Calculated properties

Cl substituting for Te in ordered SnS0.5SeTe0.5 [C2/m, No. 12] (1 in 4) was studied in r²SCAN, where its substitution energy equals -1.2 eV.
Within HSE06, Sb substituting for Ca (site 1 of 2) in Ca2ZnTeO6 [R3, No. 146] (1 in 6) is found to have a theoretical widest gap near the Fermi level of 1.580 eV and a theoretical gap between filled and empty levels of 0.000 eV.
PbCdSn3Te5 [Cm, No. 8] was studied in r²SCAN, where its density of states within about 0.4 eV of the Fermi level equals 0.152 states/eV per atom.
Within r2SCAN+D3(BJ), ordered W0.5Mo0.5Se1.5Te0.5 [Pmm2, No. 25] is found to have a lattice constant a of 3.359 Å, a lattice constant b of 13.39 Å and a lattice constant c of 5.810 Å.
Sb substituting for Se (site 3 of 4) in Cd5ZnS2Se4 [Cm, No. 8] (1 in 12) was studied in HSE06, where its theoretical widest gap near the Fermi level equals 0.920 eV and its theoretical gap between filled and empty levels equals 0.000 eV.
Lu substituting for Sc (8-fold site) in Sc5Ge3 [P63/mcm, No. 193] (1 in 20) was studied in SOGGA11, where its density of states within about 0.4 eV of the Fermi level equals 0.670 states/eV per atom.
TiMo5PtAl [Pmm2] was studied in PBEsol (remark: doubtful: the average over energy may be far from the value at the Fermi level itself, and can even change the other way), where its density of states within about 0.4 eV of the Fermi level equals 0.947 states/eV per atom.
Hf2TiAl3(10-10) [P63/mmc, No. 194] (9.2 Å film) was studied in HSE06, where its density of states within about 0.2 eV of the Fermi level equals 0.672 states/eV per atom.